Computed values

Compound, Case, Theory, Remark, ε_∞ (mean)
monoclinic (P21/c) ZrO2 with Ga on 6.25% of the cation sites and Ta on 6.25% of the cation sites, "stress-free, one quasi-random Zr28Ga2Ta2O64 cell", r2SCAN, not checked against measurements, 4.86
polar orthorhombic (Pca21) ZrO2 with Cd on 6.25% of the cation sites and compensating vacancies on 3.12% of the O sites, "stress-free, one quasi-random Zr30Cd2O62 cell", r2SCAN+rVV10, not checked against measurements, 4.99
"P42/nmc-phase HfO2 whose cation sites are 3.12% Mg and whose O sites are 1.56% vacant, the vacancies compensating the dopant", "clamped to the polar phase's (001) plane at +1% biaxial strain, in its own lowest orientation, one quasi-random Hf31MgO63 cell", r2SCAN+rVV10, "not checked against measurements; the tetragonal cell is distorted, and is tetragonal only on average", 4.64
polar orthorhombic (Pca21) ZrO2 with Sc on 6.25% of the cation sites and compensating vacancies on 1.56% of the O sites, "stress-free, one quasi-random Zr30Sc2O63 cell", r2SCAN, not checked against measurements, 4.98